DFT results

Task: estimate the r²SCAN on HSE06 geometries result for a complex of tin on the indium site and nitrogen on the oxygen site (Sn_In–N_O) in c-indium oxide (charge +1, spin 1/2, on the In site with 6 O at a mean 2.18 Å, about C1 symmetry, nucleus: In with 5 O at 2.13 to 2.33 Å and 1 N at 2.22 Å, 2.22 Å from the atom with the most spin) (remark: the isotropic part lacks core polarization).
Answer: isotropic ¹¹⁵In hyperfine coupling a -141 MHz and axial ¹¹⁵In hyperfine coupling b (A∥ = a + 2b) -3.61 MHz